Computed values

Ru(cyclo[C(CH2CH2)CHCHCHCH]) adsorbed on Ru(10-11) by rev-vdW-DF2 -> shortest bond from adsorbate Ru to surface Ru 2.47 Å, shortest bond from adsorbate C to surface Ru 2.19 Å, shortest bond from adsorbate H to surface Ru 2.00 Å, C-H bond length within the adsorbate 1.15 Å, longest C-C bond length within the adsorbate 1.54 Å, longest Ru-C bond length within the adsorbate 2.30 Å